Calculated properties

compound  case  functional  remark  highest harmonic eigenfrequency of the guest with the glass immobilised [cm-1]  harmonic wavenumber ν̃ of the 2nd highest guest mode in a rigid glass matrix [cm-1]  3rd largest harmonic wavenumber of the guest species with the host immobilized [cm-1]  4th highest guest harmonic frequency in the frozen-host approximation [cm-1]  5th highest guest harmonic frequency in the frozen-host approximation [cm-1]
compacted amorphous SiO2  one HCl molecule, at the saddle point of the hop through one cell's limiting aperture, a ring window of 8 Si and 8 O atoms, centered 1.77 Å from the closest atom of the undeformed glass, nearest contact H–O 1.71 Å  r2SCAN+rVV10  the glass is a bond-switching model; for the intact gas, which may also react with the glass  2500  800  460  310  230